Calculated properties

When Al4NiPt3 [R3] (+1% biaxial strain parallel to (0001), zero out-of-plane strain) is calculated with PET-OMAD-S (machine-learned potential), the elastic strain energy is 3.369 meV atom⁻¹ and the mean in-plane normal stress in the tension-positive convention is 3.786 GPa. When N2SrZr [R-3m] (-2.4% biaxial strain parallel to (0001), zero out-of-plane strain) is calculated with PET-MAD-S 1.6 (machine-learned potential), the elastic strain energy is 21.87 meV atom⁻¹ and the mean in-plane normal stress in the tension-positive convention is -10.55 GPa. We ran PET-OMAD-S (machine-learned potential) on cubic perovskite NbO3Sr (uniaxial [111] strain of +1.6%) and found that its elastic strain energy is 1.477 meV atom⁻¹ and its stress along the uniaxial loading direction (positive for tension) is 2.256 GPa. We ran DFT (PBE) on GeO8Zr3 [Immm] (uniaxial [010] strain of -1%) and found that its elastic strain energy is 1.525 meV atom⁻¹ and its stress along the uniaxial loading direction (positive for tension) is -3.671 GPa.